At the harmonic transition-state theory on optB88-vdW//rev-vdW-DF2 level, WO2Cl2(ads) → WOCl2(ads) + O(ads) on Si-terminated tetragonal WSi2(112) (remark: the same calculation in rev-vdW-DF2 missed its lab check on barriers; the surface itself rearranges; an earlier saddle may be higher; it probably has a faster way to split) shows a log10 of the reverse reaction rate per site in s⁻¹ at unit coverages and 300 °C of 6.3.
At the harmonic transition-state theory on RPBE//rev-vdW-DF2 level, the H-transfer step from adsorbed AlHI to the Mo(110) surface, AlHI* → AlI* + H* shows a log10 of the reverse reaction rate per site in s⁻¹ at unit coverages and 300 °C of 11.0.
According to harmonic transition-state theory on RPBE//rev-vdW-DF2, the reaction Mo(NH2)(HI)I* → Mo(NH2)I* + HI* on Mo/N-terminated β-Mo2N(001) (remark: the program warned about an electronic state) has a log10 of the reverse reaction rate per site in s⁻¹ at unit coverages and 300 °C of 9.5.
At the harmonic transition-state theory on RPBE//rev-vdW-DF2 level, Al/Rh-terminated RhAl(110): Al(Me-amd)(C2H5)2* -> Al(C2H5)2* + Me-amd* (Me-amd: N,N'-dimethylacetamidinate) (remark: only an estimate, as no saddle converged) shows a log10 of the reverse reaction rate per site in s⁻¹ at unit coverages and 300 °C of 8.9 and a log10 of the reaction probability per gas-surface collision at 300 °C of -13.3.
According to harmonic transition-state theory on rev-vdW-DF2, bond cleavage in Al(CH3)3* yielding Al(CH3)2* and CH3* on the Al-terminated θ-CuAl2(001) facet with a pre-existing Cu adlayer of 21.9 atoms per nm² (slab cell with a surface area of 1.46 nm²) (remark: this method missed its lab check on clean surfaces' barriers; the surface itself rearranges; the layer rearranges into a lower form than its reference; an adsorbed state may be short-lived; the layer has a lower arrangement that the search missed; the barrier may be too high, as the path starts above the reactants' lowest state; counts from the reactant's rearranged layer; the top may be too high, as its layer is in a higher form than the reactant's; the layer is metastable; the products may have a lower form, or attract) has a log10 of the reverse reaction rate per site in s⁻¹ at unit coverages and 300 °C of 11.8.
According to harmonic transition-state theory on RPBE//rev-vdW-DF2, SiH2OC(CF3)(CHC(CF3)(O))(a) → SiHOC(CF3)(CHC(CF3)(O))(a) + H(a) on iridium(111) (remark: no saddle was found on the path) has a log10 of the reverse reaction rate per site in s⁻¹ at unit coverages and 300 °C of 6.3.
At the harmonic transition-state theory on RPBE//rev-vdW-DF2 level, the reaction SiCl2I2* → SiClI2* + Cl* on Ni/Si-terminated NiSi(111) (remark: a lower path, on which other bonds change too, may exist; only an estimate, as no saddle converged) shows a log10 of the reverse reaction rate per site in s⁻¹ at unit coverages and 300 °C of -6.5 and a log10 of the reaction probability per gas-surface collision at 300 °C of -14.1.
According to harmonic transition-state theory on optB88-vdW//rev-vdW-DF2, the reaction HI* + Cl* → HCl* + I* on Ru(0001) (remark: the same calculation in rev-vdW-DF2 missed its lab check on barriers) has a log10 of the reverse reaction rate per site in s⁻¹ at unit coverages and 300 °C of 8.3.
According to harmonic transition-state theory on optB88-vdW//rev-vdW-DF2, Zn(C2H5)2(a) → Zn(C2H5)(a) + C2H5(a) on the rhodium (111) surface (remark: the same calculation in rev-vdW-DF2 missed its lab check on barriers; it probably has a faster way to split; no saddle, as the path falls straight to the products; a reactant or product has no intact minimum) has a log10 of the reverse reaction rate per site in s⁻¹ at unit coverages and 300 °C of 3.4.
According to harmonic transition-state theory on RPBE//rev-vdW-DF2, SiCl2I2(a) → SiClI2(a) + Cl(a) on the Si-terminated (10-12) face of TaSi2 has a log10 of the reverse reaction rate per site in s⁻¹ at unit coverages and 300 °C of -0.6 and a log10 of the reaction probability per gas-surface collision at 300 °C of -13.2.
At the harmonic transition-state theory on rev-vdW-DF2 level, CoH(PF3)4(a) → Co(PF3)4(a) + H(a) on the Si-terminated (111) face of CoSi2 (remark: this method missed its lab check on barriers; the surface itself rearranges) shows a log10 of the reverse reaction rate per site in s⁻¹ at unit coverages and 300 °C of 9.9.
At the harmonic transition-state theory on RPBE//rev-vdW-DF2 level, the reaction SiHI2* → SiI2* + H* on Si-terminated NbSi2(10-12) (remark: the surface itself rearranges) shows a log10 of the reverse reaction rate per site in s⁻¹ at unit coverages and 300 °C of 8.6.
At the harmonic transition-state theory on rev-vdW-DF2 level, the reaction Al(CH3)3* → Al(CH3)2* + CH3* on Al/Ni-terminated NiAl(110) precovered with 7.5 Cl per nm² (slab cell with a surface area of 0.94 nm²) (remark: this method missed its lab check on clean surfaces' barriers; the layer rearranges into a higher form than its reference, and a lower one may exist) shows a log10 of the reverse reaction rate per site in s⁻¹ at unit coverages and 300 °C of 1.6.
At the harmonic transition-state theory on optB88-vdW//rev-vdW-DF2 level, the decomposition of adsorbed Al(Me-amd)I2 into adsorbed Al(Me-amd)I and one iodine adatom on the Al/Co-terminated (110) surface of CoAl (Me-amd: N,N'-dimethylacetamidinate) (remark: the same calculation in rev-vdW-DF2 missed its lab check on barriers; a bond is so stretched that an adsorbate may be little more than its pieces) shows a log10 of the reverse reaction rate per site in s⁻¹ at unit coverages and 300 °C of 9.0.
According to harmonic transition-state theory on RPBE//rev-vdW-DF2, the H-loss step Si3H8* → SiH3SiH2SiH2* + H* on the ScSi(010) slab (Sc/Si-terminated, bulk cell edges c < a < b) (remark: the program warned about an electronic state; it probably has a faster way to split) has a log10 of the reverse reaction rate per site in s⁻¹ at unit coverages and 300 °C of 7.0.
According to harmonic transition-state theory on RPBE//rev-vdW-DF2, the reaction RuCl4* + Al* → RuCl3* + AlCl* on Al-terminated RuAl(100) (remark: a bond is so stretched that an adsorbate may be little more than its pieces; the saddle is only one stage's, and another may be higher; DFT didn't follow the whole path) has a log10 of the reverse reaction rate per site in s⁻¹ at unit coverages and 300 °C of 3.8.
According to harmonic transition-state theory on optB88-vdW//rev-vdW-DF2, the decomposition of chemisorbed or physisorbed Al(CH3)3Br to surface-bound Al(CH3)3 and Br on Al/Sc-terminated Al3Sc(111) (remark: the same calculation in rev-vdW-DF2 missed its lab check on barriers) has a log10 of the reverse reaction rate per site in s⁻¹ at unit coverages and 300 °C of 9.5.
At the harmonic transition-state theory on RPBE//rev-vdW-DF2 level, the reaction Al(iPr-amd)(CH3)2* → Al(CH3)2* + iPr-amd* on Cu(111) (iPr-amd: N,N'-diisopropylacetamidinate) shows a log10 of the reverse reaction rate per site in s⁻¹ at unit coverages and 300 °C of 6.2 and a log10 of the reaction probability per gas-surface collision at 300 °C of -27.9.
At the harmonic transition-state theory on RPBE//rev-vdW-DF2 level, SiFCH3(ads) → SiCH3(ads) + F(ads) on Si-terminated tetragonal MoSi2(112) (remark: the surface itself rearranges; a lower minimum than the products' lies just after the saddle) shows a log10 of the reverse reaction rate per site in s⁻¹ at unit coverages and 300 °C of 3.2.
At the harmonic transition-state theory on rev-vdW-DF2 level, the reaction TiF4* + Si* → TiF3* + SiF* on Si-terminated C54-TiSi2(111) (remark: this method missed its lab check on barriers; the saddle is only one stage's, and another may be higher; DFT didn't follow the whole path) shows a log10 of the reverse reaction rate per site in s⁻¹ at unit coverages and 300 °C of 6.4.
According to harmonic transition-state theory on r²SCAN+rVV10//rev-vdW-DF2, TiBr3(a) → TiBr2(a) + Br(a) on the Al-terminated (110) face of Al3Ti (remark: the same calculation in rev-vdW-DF2 missed its lab check on barriers; no saddle was found on the path) has a log10 of the reverse reaction rate per site in s⁻¹ at unit coverages and 300 °C of 12.6.
According to harmonic transition-state theory on optB88-vdW//rev-vdW-DF2, the reaction AlClI* → AlI* + Cl* on Al-terminated Al3Ta(110) (remark: the same calculation in rev-vdW-DF2 missed its lab check on barriers; the surface itself rearranges) has a log10 of the reverse reaction rate per site in s⁻¹ at unit coverages and 300 °C of 12.2.
At the harmonic transition-state theory on rev-vdW-DF2 level, the reaction WOBr3* → WOBr2* + Br* on W(110) (remark: this method missed its lab check on barriers; the barrier may be too low, as DFT didn't follow the whole path; the path may not begin at the reactant's pose; DFT didn't follow the whole path) shows a log10 of the reverse reaction rate per site in s⁻¹ at unit coverages and 300 °C of 8.2.
At the harmonic transition-state theory on RPBE//rev-vdW-DF2 level, the reaction CHCCH* → CHC* + CH* on Si-terminated PtSi(011) (axes b < a < c) (remark: the surface itself rearranges) shows a log10 of the reverse reaction rate per site in s⁻¹ at unit coverages and 300 °C of 1.5.